[B3LYP] LiCu15InB15S32 in P-4, tetragonal: mass density = 3.85 g/cm3, decomposition energy (negative if stable) = 78 meV atom⁻¹
[DFT (r2SCAN)] strontium hexafluorogermanate in R-3, rhombohedral: mass density = 4.63 g/cm3, decomposition energy (negative if stable) = -155 meV atom⁻¹
[HSEsol] Na3NbO4 in P2/c: calculated bandgap = 5.7 eV
[DFT (r2SCAN)] Y4CuZn3 in Im-3m, cubic: K_0 = 67 GPa
[r²SCAN+rVV10] CsRb5Mg5Br2Cl14 in I4mm, tetragonal: magnetization M = 0.0 μB per atom
[DFT (r2SCAN)] CrCo31Si15B in Pm, monoclinic: mass density = 7.67 g/cm3, cohesive energy E_c = 4.98 eV atom⁻¹, N(E_F) = 0.533 per eV per atom
[HSEsol] Cs20IrAs3S16F8 in Amm2, orthorhombic: magnetization M = 0.0 μB per atom
[r²SCAN+rVV10] HgGaS2Cl in P21, monoclinic: magnetization M = 0.0 μB per atom
[hybrid DFT (HSE06)] RbTlGaAlS4 in C2/c, monoclinic: calculated bandgap = 3.4 eV
[DFT (r2SCAN)] MgSc4(SH)2S6 in Imm2, orthorhombic: mass density = 2.51 g/cm3, decomposition energy (negative if stable) = 40 meV atom⁻¹, cohesive energy E_c = 4.75 eV atom⁻¹
[r²SCAN+rVV10] LiB2N2 in Cm, monoclinic: mass density = 2.12 g/cm3, cohesive energy E_c = 5.86 eV atom⁻¹, N(E_F) = 0.014 per eV per atom
[derived from HSE06, and from the study of a defect (r²SCAN, against HSE06's band edges)] Ca12Ga11Si12AsN36 in P1, B on Si's site: impurity acceptor level depth, measured from the closest band edge = 1.55 eV
[r²SCAN+rVV10] GdSeI in Pmmn, orthorhombic: ΔH_f = -1.9 eV atom⁻¹
[r²SCAN+U] Sr8ScV3O16 in P-1, triclinic (remark: the magnetic order is undecided): maximum local moment m_max = 0.75 μB, magnetization = 0.06 T, energy of the lowest non-ferromagnetic order relative to the ferromagnetic state = -1 meV per magnetic atom
[G0W0 from r²SCAN] CsYO2 in P63/mmc: bandgap calculated with G0W0 = 4.96 eV
[DFT (r2SCAN)] Ba2Ru7O18 in P-1, triclinic: K_0 = 134 GPa